crystal, symmetry, case, method, remark, result
BaSr2In3, -, "(101) surface slab, ~8 Å slab cut parallel to the {310} planes of the cubic parent structure", HSE12s, doubtful, E_vac − E_F 2.9 eV
TaNi4Ga, C2/m, "(100) surface, 8.5 Å film", HISS, "doubtful: the k-mesh, or the interpolation on it, may be too coarse", E_vac − E_F 4.7 eV
monoclinic SiSn(100), C2, "slab thickness 8.5 Å, H-passivated", HSE06 hybrid DFT, -, theoretical E_g^dir 2.352 eV
NpSeO5, P21/m, "sheet, 1 layer", TM, -, total magnetic moment per atom 0.1 μB per atom